GFN1-xTB (tight binding) run on SnPt3SSe7 (P3m1) finished: volume = 18.6 Å³/atom
DFT (r2SCAN) run on ordered Ba0.5Sr0.5TiO3 (Cm), under biaxial strain of +4.5% in the (001) plane, other dimensions fixed (remark: without LO-TO splitting) finished: top optical phonon = 670 cm-1